DFT results

Calculations on an O vacancy near the interface of Si4O5N2 on Si(001) (1.5 Å into the amorphous Si4O5N2 from interface 1, at a site bonded to 2 Si, Fermi level at the VBM of Si, against O2 molecules) with r²SCAN (remark: one site in one model; not checked against measurements) yield an E_f (q = 0) of 5.40 eV.
With r²SCAN on HSE06 geometries, we obtain for a carbon atom occupying a nitrogen lattice site paired with a nitrogen monovacancy in sinoite (disilicon dinitride oxide) (charge +3, spin 1/2, about C1 symmetry, nucleus: O with 2 Si at 1.61 to 1.64 Å, 2.76 Å from the atom with the most spin) a nuclear quadrupole coupling constant of ¹⁷O of -5.02 MHz and a net spin within the atom's Voronoi cell of 0.024 electrons.
With rev-vdW-DF2, we obtain for the band of the Si-Cl stretch of Cl bonded to Si (mixed with the motion of the slab's own bonds; one mode per cell) at the reacting site before the step Cl* + H* → HCl(g) (with one atom from each of two neighbouring top atoms that aren't dimerised (SiH-Cl and SiH-H); each site atom also has an outer H) on otherwise H-terminated Si(001)-2×1 (2.4 nm² supercell) (remark: not checked against measurements) a per-cell infrared absorption intensity for light polarized normal to the surface of 23 km/mol.
With r²SCAN, we obtain for a Zn atom (neighbours O at 1.94, 2.02, 2.03 and 2.11 Å; H at 1.89 Å; nearest metal Zn at 2.80 Å; 1.89 Å from the defect) at interstitial H (charge 0; as H on metal; nearest metals Zn at 1.8 Å, Zn at 1.9 Å, Ga at 2.5 Å, Ga at 3.2 Å and Zn at 3.5 Å) in amorphous Ga-Zn oxide (Ga:Zn = 1:1) (remark: a learned potential made the glass; the structure isn't a minimum in HSE06; the isotropic part lacks core polarization; this form is never the stable one in HSE06) an isotropic ⁶⁷Zn hyperfine coupling constant of -28.4 MHz, a smallest-magnitude principal component of the zinc-67 hyperfine interaction of -19.2 MHz, an intermediate-magnitude principal value of the ⁶⁷Zn hyperfine tensor of -28.5 MHz and a ⁶⁷Zn hyperfine coupling A_zz (largest-magnitude principal value) of -37.5 MHz.